At the HSE06 on r2SCAN geometries level, an O atom (bonded to 1 In, 1 Ga and 1 Zn; to 2 In, 1 Ga and 1 Zn without the defect; 2.64 Å from the defect) at an O vacancy holding one H (charge +1; as H on metal; the missing O was bonded to 2 In and 1 Zn; nearest metals In at 2.0 Å, In at 2.2 Å, Zn at 2.6 Å, Ga at 3.4 Å and Ga at 3.6 Å) in amorphous InGaZnO₄ (remark: such values missed their lab check; a learned potential made the glass; includes a lasting rearrangement of the glass) shows a ¹⁷O C_Q of 4.15 MHz.